First-principles data

formula  symmetry  case  functional  quadrupole coupling constant C$_Q$(²⁷Al) [MHz]  Voronoi atomic spin population ρ [electrons]
theta-Al2O3  C2/m  F on O's site next to Hf on Al's site, charge -1, spin 1/2, on the O site with 3 Al at a mean 1.83 Å and the Al site with 6 O at a mean 1.93 Å, about C1 symmetry, nucleus: Al with 6 O at 1.85 to 1.98 Å, 3.15 Å from the atom with the most spin  r2SCAN on HSE06 geometries  -1.61  0.005
wurtzite aluminum nitride  -  O-Li pair (ON–LiAl), charge +1, spin 1, about Cs symmetry, nucleus: Al with 4 N at 1.87 to 1.89 Å, 1.89 Å from the atom with the most spin, mean of 2 alike, the lower in isotropic coupling's size of 2 such  PBEsol on HSE06 geometries  2.78  0.002